Calculated properties

EAM (force field) gives FePdNi₂ (space group Pmm2, no. 25) a minimum optical phonon frequency ω_min at the Γ point (imaginary modes negative) of 113.3 cm^-1.
DFT (PBEsol) predicts that rutile-type VF₂ (remark: doubtful) has a minimum optical phonon frequency ω_min at the Γ point (imaginary modes negative) of 38.57 cm^-1.
r2SCAN meta-GGA gives MoP (space group P-6m2) a minimum optical phonon frequency ω_min at the Γ point (imaginary modes negative) of 397.6 cm^-1.
DFT (PBE) predicts that Te-I (+1% biaxial strain parallel to (0001)) has a minimum optical phonon frequency ω_min at the Γ point (imaginary modes negative) of 81.79 cm^-1.
vdW-DF-cx predicts that CaAl₂S₄ (space group Fd-3m, no. 227) has a minimum optical phonon frequency ω_min at the Γ point (imaginary modes negative) of 116.2 cm^-1.
PET-MAD-S 1.6 (machine-learned potential) gives CuAu-type CuInSe₂ a minimum optical phonon frequency ω_min at the Γ point (imaginary modes negative) of 53.57 cm^-1.
DFT (PBEsol) gives YAlO₃ (space group R-3c, no. 167) (remark: doubtful) a minimum optical phonon frequency ω_min at the Γ point (imaginary modes negative) of 12.58 cm^-1.
DFT (PBE) predicts that Tl3SbO3 (space group R3m) has a minimum optical phonon frequency ω_min at the Γ point (imaginary modes negative) of -65.76 cm^-1, a relative permittivity ε_r (electronic contribution, averaged over directions) of 6.730 and a mean long-wavelength refractive index of 2.594.